Computed values

crystal & symmetry & system & functional & theoretical bandgap [eV] \\
\hline
W2IrRh & P4/mmm & - & HSE06 & 0.0 \\
BaAgSF(1 0 0) slab & P4/nmm, #129 & 4.2 Å thick layer & HISS & 2.6 \\
Cd5SSe3Te(11-20) slab & R3m, #160 & 4.3 Å thick layer & HSE06 & 2.8 \\
TaTi2WMo2 & P4/mmm & - & HSE06 & 0.0 \\
Fe2Pt2PdNi3 & C2/m, #12 & - & HSE06 & 0.0 \\
V12GaCoRh2 & Fm-3, #202 & - & BLYP & 0.0 \\
RuSnSe & - & slab cut parallel to the (010) plane, ~9 Å thick, indexed on the ordered crystal's axes, outermost Se replaced by S & OFR2 & 0.0 \\
Cu8LiZn5 & C2/m, #12 & - & HSE06 & 0.0 \\